Within r²SCAN, GaN(10-11) surface in #160 (remark: may be polar) is found to have a surface energy γ of 2.4 J m-2.
Within r²SCAN, TiCdCu2Te4(001) surface in #111 is found to have a surface energy γ of 0.0 J m-2.
OsRuZrSi(113) surface in #129 was studied in r²SCAN, where its surface energy γ equals 2.4 J m-2.
The (211) surface of Al2SiSe in I-42d was studied in r²SCAN, where its surface energy γ equals 0.8 J m-2.